First-principles data

| Formula | Case | Theory | Remark | Result |
|---|---|---|---|---|
| Ge(001)-2x1:H | reaction PH3(g) + H* → PH2* + H2(g) (exchange with a surface group; the two bonds swap partners) at a surface Sn atom next to Ge, in-plane supercell area 2.56 nm² | transition-state theory on HSE06-D3(BJ)//r2SCAN+rVV10 | not checked against measurements | base-10 logarithm of the per-site rate (s⁻¹, per free site) of barrier crossing from the gas at 1 Torr and 300 °C -10.1; base-10 logarithm of the per-site rate (s⁻¹, per free site) of barrier crossing from the gas at 1 Torr and 400 °C -8.1; base-10 logarithm of the per-site rate (s⁻¹, per free site) of barrier crossing from the gas at 1 Torr and 500 °C -6.6; log10 of the surface reaction rate constant in s⁻¹, starting from the adsorbed state, at 300 °C -3.1; log10 of the surface reaction rate constant in s⁻¹, starting from the adsorbed state, at 400 °C -0.9; log10 of the surface reaction rate constant in s⁻¹, starting from the adsorbed state, at 500 °C 0.7 |
| OH/H-terminated Si(100)-(2×1), one OH and one H per dimer, with the OH groups all on one side of the row | etch step (*Si)2(*SiH)Si(OH) + HCl(g) → (*Si)2SiCl(OH) + *SiH2 (HCl breaking the Si-Si dimer bond), 1.18 nm² slab cell | transition-state theory on ωB97M-V//r2SCAN+rVV10 | r2SCAN+rVV10 missed its lab check on barriers | log10 of the rate per empty site in s⁻¹ for gas-phase reactant at 1 Torr crossing the barrier at 25 °C -10.3; log10 of the rate per empty site in s⁻¹ for gas-phase reactant at 1 Torr crossing the barrier at 250 °C -4.8; log10 of the rate per empty site in s⁻¹ for gas-phase reactant at 1 Torr crossing the barrier at 600 °C -1.8; log10 of the surface reaction rate constant in s⁻¹ at 25 °C, from the adsorbed state -6.9; log10 of the surface reaction rate constant in s⁻¹ at 250 °C, from the adsorbed state 1.5; log10 of the surface reaction rate constant in s⁻¹ at 600 °C, from the adsorbed state 6.0 |
| single-silanol-terminated (101) surface of α-cristobalite SiO₂ with a hydroxyl density of 4.9 nm⁻² | etch step (*O)2SiF2 + PF5(g) → (*O)SiF3 + *OPF4 (PF5 breaking the Si-O back bond; once the site has reacted with 1 HF), A_cell = 1.63 nm² | transition-state theory on RPBE//r2SCAN+rVV10 | r2SCAN+rVV10 missed its lab check on barriers; a barrierless path may exist | log10 reaction rate (s⁻¹ per free site, from gas, 1 Torr, 25 °C) -46.9; log10 reaction rate (s⁻¹ per free site, from gas, 1 Torr, 250 °C) -27.3; log10 reaction rate (s⁻¹ per free site, from gas, 1 Torr, 600 °C) -16.6 |
| Cl-covered Si(001)-2×1, with one C atom just under the site | reaction SiCl2(g) + Cl* → SiCl3* (insertion in a surface bond) at a surface Si atom, 2.36 nm² cell | transition-state theory on RPBE//r2SCAN+rVV10 | not checked against measurements | base-10 logarithm of the per-site rate (s⁻¹, per free site) of barrier crossing from the gas at 1 Torr and 400 °C -7.3; base-10 logarithm of the per-site rate (s⁻¹, per free site) of barrier crossing from the gas at 1 Torr and 600 °C -5.3; base-10 logarithm of the per-site rate (s⁻¹, per free site) of barrier crossing from the gas at 1 Torr and 800 °C -4.1; base-10 logarithm of the per-site rate (s⁻¹, per free site) of barrier crossing from the gas at 1 Torr and 1000 °C -3.2 |
| (111) surface of germanium with every outermost atom terminated by a single hydrogen atom | etch step (*Ge)3GeF + H2O(g) → (*Ge)2GeF(OH) + *GeH (H2O breaking the Ge-Ge back bond), A_cell = 1.25 nm² | transition-state theory on HSE06-D3(BJ)//r2SCAN+rVV10 | r2SCAN+rVV10 missed its lab check on barriers | log10 reaction rate (s⁻¹ per free site, from gas, 1 Torr, 25 °C) -26.7; log10 reaction rate (s⁻¹ per free site, from gas, 1 Torr, 250 °C) -14.3; log10 reaction rate (s⁻¹ per free site, from gas, 1 Torr, 600 °C) -7.5; log10 k (k in s⁻¹, reaction from the adsorbed state, 25 °C) -22.0; log10 k (k in s⁻¹, reaction from the adsorbed state, 250 °C) -7.9; log10 k (k in s⁻¹, reaction from the adsorbed state, 600 °C) -0.5 |
| NH₂/NH-terminated β-Si₃N₄(0001) (6.0 NH₂ nm⁻², 6.0 NH nm⁻²) | reaction N-H* + GaMe3 → N-GaMe2* + CH4 (first ligand exchange), in-plane supercell area 1.50 nm² | transition-state theory on RPBE//r2SCAN+rVV10 | r2SCAN+rVV10 missed its lab check on barriers | base-10 logarithm of the per-site rate (s⁻¹, per free site) of barrier crossing from the gas at 1 Torr and 100 °C -17.8; base-10 logarithm of the per-site rate (s⁻¹, per free site) of barrier crossing from the gas at 1 Torr and 200 °C -14.2; base-10 logarithm of the per-site rate (s⁻¹, per free site) of barrier crossing from the gas at 1 Torr and 300 °C -11.9; base-10 logarithm of the per-site rate (s⁻¹, per free site) of barrier crossing from the gas at 1 Torr and 400 °C -10.2 |
| AlN(101̄0) surface with one terminal Al-F bond per top-layer Al and one terminal N-H bond per top-layer N | etch step *NH + HBr(g) → Br (on 1 Al) + *NH-H (HBr splitting its H-Br bond), A_cell = 0.93 nm² | transition-state theory on r2SCAN+rVV10 | not checked against measurements | log10 reaction rate (s⁻¹ per free site, from gas, 1 Torr, 25 °C) -29.4; log10 reaction rate (s⁻¹ per free site, from gas, 1 Torr, 250 °C) -15.9; log10 reaction rate (s⁻¹ per free site, from gas, 1 Torr, 600 °C) -8.6; log10 k (k in s⁻¹, reaction from the adsorbed state, 25 °C) -26.6; log10 k (k in s⁻¹, reaction from the adsorbed state, 250 °C) -10.4; log10 k (k in s⁻¹, reaction from the adsorbed state, 600 °C) -1.8 |
| 2×1-reconstructed Si₀.₅Ge₀.₅(100) surface, one H per dimer atom | etch step (*Si)2(*SiH)GeF + HF(g) → (*Si)2GeF2 + *SiH2 (HF breaking the Ge-Si dimer bond), initial Ge site coordination: 1 F at 1.76 Å + 3 Si at 2.40/2.41/2.45 Å, A_cell = 1.22 nm² | transition-state theory on ωB97M-V//r2SCAN+rVV10 | r2SCAN+rVV10 missed its lab check on barriers; one random arrangement of the alloy | log10 of the rate per empty site in s⁻¹ for gas-phase reactant at 1 Torr crossing the barrier at 25 °C -17.9; log10 of the rate per empty site in s⁻¹ for gas-phase reactant at 1 Torr crossing the barrier at 250 °C -8.8; log10 of the rate per empty site in s⁻¹ for gas-phase reactant at 1 Torr crossing the barrier at 600 °C -3.9; log10 of the surface reaction rate constant in s⁻¹ at 25 °C, from the adsorbed state -15.1; log10 of the surface reaction rate constant in s⁻¹ at 250 °C, from the adsorbed state -3.2; log10 of the surface reaction rate constant in s⁻¹ at 600 °C, from the adsorbed state 3.2 |
| clean Si(001)-2×1 having a lone antimony atom in the subsurface position just under the site | reaction SiH2Cl2(g) → SiHCl2* + H* (dissociative adsorption) at the two atoms of one dimer (bare Si and bare Si), in-plane supercell area 2.36 nm² | transition-state theory on RPBE//r2SCAN+rVV10 | r2SCAN+rVV10 missed its lab check on barriers | base-10 logarithm of the per-site rate (s⁻¹, per free site) of barrier crossing from the gas at 1 Torr and 400 °C -3.0; base-10 logarithm of the per-site rate (s⁻¹, per free site) of barrier crossing from the gas at 1 Torr and 600 °C -2.0; base-10 logarithm of the per-site rate (s⁻¹, per free site) of barrier crossing from the gas at 1 Torr and 800 °C -1.3; base-10 logarithm of the per-site rate (s⁻¹, per free site) of barrier crossing from the gas at 1 Torr and 1000 °C -0.9 |
| fluorinated (101̄0)-oriented wurtzite ZnO, fluorine areal density 11.9×10¹⁴ cm⁻² | ligand transfer F* + SiCl4 → Cl* + SiFCl3, which hands Cl to a top Zn atom (originally bonded to 4 F and 1 O), 1.34 nm² slab cell | transition-state theory on r2SCAN+rVV10 | this method missed its lab check on barriers; the surface is metastable, as it has a lower form | log10 of the rate per empty site in s⁻¹ for gas-phase reactant at 1 Torr crossing the barrier at 150 °C -0.1; log10 of the rate per empty site in s⁻¹ for gas-phase reactant at 1 Torr crossing the barrier at 250 °C 0.1; log10 of the rate per empty site in s⁻¹ for gas-phase reactant at 1 Torr crossing the barrier at 350 °C 0.3; log10 of the surface reaction rate constant in s⁻¹ at 150 °C, from the adsorbed state 5.1; log10 of the surface reaction rate constant in s⁻¹ at 250 °C, from the adsorbed state 6.3; log10 of the surface reaction rate constant in s⁻¹ at 350 °C, from the adsorbed state 7.2 |
| clean GaN(101̄0) surface | reaction C3H8(g) → CH(CH3)2* + H* (dissociative adsorption; CH(CH3)2 goes to the Ga atom and H to the N atom) at two bonded surface atoms (bare Ga and bare N), in-plane supercell area 1.32 nm² | transition-state theory on ωB97M-V//r2SCAN+rVV10 | r2SCAN+rVV10 missed its lab check on barriers | base-10 logarithm of the per-site rate (s⁻¹, per free site) of barrier crossing from the gas at 1 Torr and 700 °C -1.9; base-10 logarithm of the per-site rate (s⁻¹, per free site) of barrier crossing from the gas at 1 Torr and 900 °C -1.1; base-10 logarithm of the per-site rate (s⁻¹, per free site) of barrier crossing from the gas at 1 Torr and 1100 °C -0.6; log10 of the surface reaction rate constant in s⁻¹, starting from the adsorbed state, at 700 °C 6.3; log10 of the surface reaction rate constant in s⁻¹, starting from the adsorbed state, at 900 °C 7.4; log10 of the surface reaction rate constant in s⁻¹, starting from the adsorbed state, at 1100 °C 8.2 |
| TiO₂(110) (rutile, fluorinated, terminal F: 5.2 nm⁻², bridging F: 5.2 nm⁻²) | etch step *TiF2 + HCl(g) → *TiF2-Cl + H (on 1 O) (HCl splitting its H-Cl bond), Ti–O = 1.86/1.90/1.90/2.02 Å and Ti–F = 1.97/1.97 Å for one Ti of the site before the step, 1.15 nm² supercell | transition-state theory on ωB97M-V//r2SCAN+rVV10 | not checked against measurements; a lower path may exist; a surface atom is also pulled from its site; sensitive to the slab's thickness; the surface is metastable, as it has a lower form | log10 of the rate per empty site in s⁻¹ for gas-phase reactant at 1 Torr crossing the barrier at 25 °C -22.3; log10 of the rate per empty site in s⁻¹ for gas-phase reactant at 1 Torr crossing the barrier at 250 °C -11.9; log10 of the rate per empty site in s⁻¹ for gas-phase reactant at 1 Torr crossing the barrier at 600 °C -6.3; log10 of the surface reaction rate constant in s⁻¹ at 25 °C, from the adsorbed state -16.4; log10 of the surface reaction rate constant in s⁻¹ at 250 °C, from the adsorbed state -4.8 |
| otherwise H-covered Si(001) with a (2×1) reconstruction | reaction Si2H6(g) → SiH3* + SiH3* (dissociative adsorption; SiH3 goes to the Si atom and SiH3 to the Ga atom) at the two atoms of one dimer (bare Si and bare Ga), in-plane supercell area 2.36 nm² | transition-state theory on rev-vdW-DF2//r2SCAN+rVV10 | r2SCAN+rVV10 missed its lab check on barriers | base-10 logarithm of the per-site rate (s⁻¹, per free site) of barrier crossing from the gas at 1 Torr and 400 °C 1.5; base-10 logarithm of the per-site rate (s⁻¹, per free site) of barrier crossing from the gas at 1 Torr and 600 °C 1.7; base-10 logarithm of the per-site rate (s⁻¹, per free site) of barrier crossing from the gas at 1 Torr and 800 °C 1.9; base-10 logarithm of the per-site rate (s⁻¹, per free site) of barrier crossing from the gas at 1 Torr and 1000 °C 2.1; log10 of the surface reaction rate constant in s⁻¹, starting from the adsorbed state, at 400 °C 9.0; log10 of the surface reaction rate constant in s⁻¹, starting from the adsorbed state, at 600 °C 9.8 |
| bare α-Al2O3(0001) | etch step Cl2(g) → Cl (on 1 Al) + Cl (on 1 O) (Cl2 breaking its Cl-Cl bond), 1.37 nm² cell | transition-state theory on r2SCAN+rVV10 | not checked against measurements | log10 of the rate per empty site in s⁻¹ for gas-phase reactant at 1 Torr crossing the barrier at 250 °C 4.3; log10 of the rate per empty site in s⁻¹ for gas-phase reactant at 1 Torr crossing the barrier at 600 °C 3.6; log10 of the surface reaction rate constant in s⁻¹ at 25 °C, from the adsorbed state 5.7; log10 of the surface reaction rate constant in s⁻¹ at 250 °C, from the adsorbed state 8.5; log10 of the surface reaction rate constant in s⁻¹ at 600 °C, from the adsorbed state 10.1 |
| MgO(100) (clean surface) | etch step *Mg + *OH + HCl(g) → *Mg-Cl + H2O(g) (HCl turning OH into H2O; once the site has reacted with 1 HCl), A_cell = 1.41 nm² | transition-state theory on r2SCAN+rVV10 | not checked against measurements; the products lie above the transition state | log10 reaction rate (s⁻¹ per free site, from gas, 1 Torr, 250 °C) 0.5; log10 reaction rate (s⁻¹ per free site, from gas, 1 Torr, 600 °C) 1.6; log10 k (k in s⁻¹, reaction from the adsorbed state, 25 °C) -4.2; log10 k (k in s⁻¹, reaction from the adsorbed state, 250 °C) 3.2; log10 k (k in s⁻¹, reaction from the adsorbed state, 600 °C) 7.1 |
| OH-covered a-InGaZnO₄ with 6.9 OH nm⁻² | reaction O-SnBr3* + H2O → O-SnBr2(OH)* + HBr (co-reactant's ligand exchange; following O-H* + SnBr4 → O-SnBr3* + HBr; the grafted Sn is bonded to two O of the surface), in-plane supercell area 1.16 nm² | transition-state theory on rev-vdW-DF2//r2SCAN+rVV10 | r2SCAN+rVV10 missed its lab check on barriers; a lower path may exist; one patch of a glass that a learned potential made; the barrier may be largely the molecule's release from another site; the products lie above the transition state; the saddle may be that of another motion | base-10 logarithm of the per-site rate (s⁻¹, per free site) of barrier crossing from the gas at 1 Torr and 100 °C -7.0; base-10 logarithm of the per-site rate (s⁻¹, per free site) of barrier crossing from the gas at 1 Torr and 200 °C -4.9; base-10 logarithm of the per-site rate (s⁻¹, per free site) of barrier crossing from the gas at 1 Torr and 300 °C -3.5; base-10 logarithm of the per-site rate (s⁻¹, per free site) of barrier crossing from the gas at 1 Torr and 400 °C -2.5; log10 of the surface reaction rate constant in s⁻¹, starting from the adsorbed state, at 100 °C -6.6; log10 of the surface reaction rate constant in s⁻¹, starting from the adsorbed state, at 200 °C -2.2 |